Pd-Cu-Au compound Pd3Cu2Au3 (Amm2) / OFR2 (remark: doubtful: it includes the strain energy of another functional's geometry) / energy of formation -0.09 eV per atom
V-W compound VW8 (I4/mmm) / HSE06 hybrid DFT (remark: doubtful: it includes the strain energy of another functional's geometry) / energy of formation -0.05 eV per atom
Ti-Hf-Zr compound TiHf5Zr3 (P-62m) / AM05 / energy of formation 0.04 eV per atom
Ni3CuAl2 (P4/mmm) / GGA-PBEsol / energy of formation -0.46 eV per atom
ordered MgS0.5Te0.5 (R3m) / HSE06 hybrid DFT / energy of formation -1.24 eV per atom
ordered Hf3.5Ti0.5Mo3 (Pm) / PET-MAD-S 1.6 (machine-learned potential) / energy of formation 0.03 eV per atom
Zr-Sc-Pb compound Zr3Sc5Pb8 (Cm) / GGA-PBEsol / energy of formation -0.29 eV per atom
Fe-Pt-Co-Mn compound FePtCo2Mn8 (Pm) / GGA-PBEsol (remark: doubtful) / energy of formation -0.03 eV per atom
tungsten phosphide (W2P3) (C2/m) / vdW-DF (remark: doubtful: it includes the strain energy of another functional's geometry) / energy of formation -0.28 eV per atom
V-Ti-Nb-Ga compound V4TiNbGa4 (P4/m) / r2SCAN meta-GGA / energy of formation -0.26 eV per atom
AlGa3Ge2O10 (Cm) / DFT-LDA (remark: doubtful: it includes the strain energy of another functional's geometry) / energy of formation -2.23 eV per atom
Zn8S3O2SeTe2 (Pmm2) / MACE-MPA-0 (machine-learned potential) / energy of formation -0.76 eV per atom